First-principles data

| Formula | System | Functional | Remark | Isotropic component of the ⁶⁹Ga hyperfine coupling tensor [MHz] | ⁶⁹Ga principal hyperfine coupling (smallest in magnitude) [MHz] | ⁶⁹Ga hyperfine tensor eigenvalue of second-largest magnitude [MHz] | Principal ⁶⁹Ga HFCC (largest in magnitude) [MHz] |
|---|---|---|---|---|---|---|---|
| amorphous InGaZnO4 of low density (5.24 g/cm³) | Ga atom (neighbours O at 1.84, 1.84 and 1.88 Å; nearest metal Zn at 3.04 Å; 1.84 Å from the defect) with the most spin in its sphere at an O vacancy holding one H (charge 0; as H on metal; the missing O was bonded to 1 Ga and 2 Zn; nearest metals Ga at 1.8 Å, Zn at 1.9 Å, Zn at 2.1 Å, Zn at 2.8 Å and Zn at 3.8 Å) | r²SCAN | not checked against measurements; a learned potential made the glass; it may ionize in a larger cell; this method's Ga and In couplings were 30 to 70% too small in two measured radicals; the isotropic part lacks core polarization; this form is never the stable one in HSE06 | 1338 | 1290 | 1293 | 1430 |